First-principles data

* GaAl5N6 in Amm2, neutral N vacancy (site 2 of 6), 48-atom cell: r²SCAN+D3(BJ) net spin moment of the cell 1 μB, largest spin moment on one atom 0.052 μB